| Crystal | Symmetry | Case | Functional | Remark | Energy measured from that of the P2/m ordering with an unlike-pair fraction of 46% [meV atom⁻¹] |
|---|---|---|---|---|---|
| K2SnHfSe4 | Cmmm | P2/m order with 62% unlike pairs | PET-OMat-S (machine-learned potential) | - | 250.3 |
| Y4SnPTe2 | Cmmm | P2/m order with 62% unlike pairs | MACE-MPA-0 (machine-learned potential) | - | 39.16 |
| Sr4As2ClBr | Cmmm | P2/m order with 62% unlike pairs | HSEsol | doubtful: it includes the strain energy of another functional's geometry | 64.28 |
| ordered Sc<sub>2</sub>P<sub>0.5</sub>As<sub>0.5</sub>Bi | Imma | C2/m configuration, 62% heteroatomic pairs | LDA | doubtful: it includes the strain energy of another functional's geometry | 48.73 |
| Sr2LuInTe4 | Cmmm | P2/m order with 62% unlike pairs | GGA-PBEsol | - | -47.05 |